{"formula": "orthorhombic ordered Sn0.375Ge0.625", "sg": "Pmc21", "xc": "r2SCAN", "density of states within about 0.4 eV of the Fermi energy [states/eV per atom]": 0.052}
{"formula": "B1 CdO", "xc": "PBE+D3", "remark": "doubtful", "density of states within about 0.4 eV of the Fermi energy [states/eV per atom]": 0.049}
{"formula": "orthorhombic TiVO4", "sg": "Cmmm", "case": "neutral titanium vacancy defect, 24 atoms per supercell", "xc": "PBEsol", "remark": "doubtful: the average over energy may be far from the value at the Fermi level itself, and can even change the other way", "density of states within about 0.4 eV of the Fermi energy [states/eV per atom]": 0.044}
{"formula": "cubic HgMnO3", "sg": "Pm-3m", "case": "silver substitutional on mercury, 12.5% Ag-doped", "xc": "PBE", "remark": "doubtful", "density of states within about 0.4 eV of the Fermi energy [states/eV per atom]": 0.392, "spin polarisation of the electronic states near the Fermi level [%]": 61.67}
{"formula": "cubic Zr2CuSe4", "sg": "Fd-3m", "xc": "PBEsol", "density of states within about 0.4 eV of the Fermi energy [states/eV per atom]": 0.377}
{"formula": "hexagonal NbS2", "sg": "P63/mmc", "xc": "rev-vdW-DF2", "remark": "doubtful", "density of states within about 0.4 eV of the Fermi energy [states/eV per atom]": 0.681}
{"formula": "GdPd2P2", "sg": "I4/mmm", "xc": "r2SCAN", "density of states within about 0.4 eV of the Fermi energy [states/eV per atom]": 0.285, "spin polarisation of the electronic states near the Fermi level [%]": -3.78, "largest atomic spin magnetic moment [μB]": 7.034}
{"formula": "SnGe", "sg": "P63mc", "case": "Sb substituting for Ge, 1 in 18", "xc": "r2SCAN", "remark": "doubtful", "density of states within about 0.4 eV of the Fermi energy [states/eV per atom]": 0.130}